formula	space group	case	theory	surface energy per unit area [J m-2]
monoclinic ScMgHf14C8N8	No. 6	(010) surface plane	DFT (r2SCAN)	1.6